Calculated properties

Cu2TeF6 in P-31m, #162; HSE06; formation enthalpy: -1.60 eV per atom
Ag3TaTe4 in P-43m, #215; LDA (remark: doubtful: it includes the strain energy of another functional's geometry); formation enthalpy: -0.09 eV per atom
BeCuP in P6_3mc, #186; rSCAN (remark: doubtful: it includes the strain energy of another functional's geometry); formation enthalpy: -0.19 eV per atom
PtTiGeSi in Pmn2_1, #31; HSE06; formation enthalpy: -0.63 eV per atom
LiAg4Br5 in I4/m, #87; vdW-DF-cx; formation enthalpy: -0.85 eV per atom
Zr2Hf2CoIrSi4 in C222, #21; HSE06; formation enthalpy: -0.63 eV per atom
YGa4N5 in I4/m, #87; PET-OMAD-S+D3(BJ) (machine-learned potential); formation enthalpy: -0.58 eV per atom
thallic phosphate in I-4, #82; SevenNet-0 (machine-learned potential) (remark: doubtful: it relaxed to a cell whose proportions differ from the given one's by over 8%); formation enthalpy: -1.59 eV per atom